DFT results

formula, functional, remark, result
CH3NH2* → CH3* + NH2* on Mo(110), rev-vdW-DF2, "this method missed its lab check; a lower path, on which other bonds change too, may exist; probably too high; only an estimate, as no saddle converged", E_a from the adsorbed reactant 1.42 eV; saddle-point energy with respect to the gaseous reactant 0.13 eV
Ru(PF3)* → Ru* + PF3* on the Ru(0001) surface, optB88-vdW//rev-vdW-DF2, the same calculation in rev-vdW-DF2 missed its lab check; a bond is so stretched that an adsorbate may be little more than its pieces; a ligand is bound by another atom than usual, E_a from the adsorbed reactant 0.46 eV